DFT results

| Crystal | Symmetry | Case | Theory | Calculated E_gap [eV] | experimental value |
|---|---|---|---|---|---|
| SiO2 (silicon(IV) oxide) | I-4 | (110) facet, thickness t = 12.5 Å | HSE06@PBE | 5.6 | bulk SiO2 (phase not stated): band gap = 9.0 eV (300 K) |
| TaVH | Cm | - | DFT-PBE | 0.0 | - |